Computed values

## cobalt metal (P6₃/mmc), under (112̄2)[1̄1̄23] shear, all other stress components relaxed
DFT-PBEsol results
total magnetization per 2-atom cell under 0% shear strain: 3.14 μ_B
total magnetization per 2-atom cell under 1.4% shear strain: 3.15 μ_B
total magnetization per 2-atom cell under 3.5% shear strain: 3.16 μ_B
total magnetization per 2-atom cell under 7% shear strain: 3.18 μ_B
total magnetization per 2-atom cell under 10.5% shear strain: 3.2 μ_B
total magnetization per 2-atom cell under 12.2% shear strain: 3.21 μ_B

## elemental iron (Im3̄m), under (110)[001] shear, all other stress components relaxed
DFT-PBEsol results
total magnetization per 1-atom cell under 17.5% shear strain: 2.22 μ_B
total magnetization per 1-atom cell under 21% shear strain: 2.22 μ_B